Within SCAN+rVV10, IrAsTe (space group Pmn2_1) (+1% biaxial strain in the (100) plane) (remark: doubtful: the gap is so narrow that the bands may be crossed or inverted) is found to have a computed direct gap Eg,dir of 1.390 eV.
Within r2SCAN, NaBaAs (space group P6_3/mmc) is found to have a computed direct gap Eg,dir of 0.212 eV.
Sr2HfS4 (space group I4/mmm) was studied in HSE06, where its computed direct gap Eg,dir equals 1.344 eV.
Within PBEsol, CdBi2Te2Se2 (space group C2) is found to have a computed direct gap Eg,dir of 0.460 eV.
BaNbBiO6 (space group P312) was studied in PBEsol, where its computed direct gap Eg,dir equals 1.415 eV.
SnSi2Ge3 (space group Cm) (+1% biaxial strain in the (001) plane) was studied in PBEsol (remark: doubtful: the gap is so narrow that the bands may be crossed or inverted), where its computed direct gap Eg,dir equals 0.457 eV.
Be4Mg3Se2Te5 (space group R3m) was studied in revPBE0, where its computed direct gap Eg,dir equals 3.196 eV.
Ga6P2As3Sb (space group P3m1) was studied in r2SCAN (remark: doubtful: the gap is so narrow that the bands may be crossed or inverted), where its computed direct gap Eg,dir equals 0.019 eV.
Within HSE06, Cs2SrPb2Se2S2 (space group C2/m) is found to have a computed direct gap Eg,dir of 2.062 eV.
Within HSE12s+SOC, Mg3Cd5S8 (space group R3m) is found to have a computed direct gap Eg,dir of 2.705 eV.
LuFCl2 (space group C2/c) was studied in PBEsol+U, where its computed direct gap Eg,dir equals 4.873 eV.
Within PBEsol+SOC, cubic CdSe (space group F-43m) (+1.5% uniaxial strain along [111]) is found to have a computed direct gap Eg,dir of 0.253 eV. Experimentally, unstrained CdSe (sphalerite, F-43m) has a band gap of 1.7 eV (300 K, direct).